With r2SCAN+rVV10, we obtain for an unsupported 6-cation-layer (001) slab cleaved from ferroelectric o-ZrO₂ (Pca21) (polar axis c, 1×2 cell, with 2 × (OH⁻ added on the positive face and H⁺ added on the negative face), doped with 2 N for O and 1 O vacancy per 53 Å² cell, dopants in the outermost cation layer at the polarization's negative face) (remark: not checked against measurements) a mean number of cations bound to N of 4, a mean bond length of N of 2.190 Å, a mean Bader charge of N of -1.73 e, a mean number of cations bound to NH2 of 2, a mean bond length of NH2 of 2.34 Å and a mean Bader charge of NH2 of -0.63 e.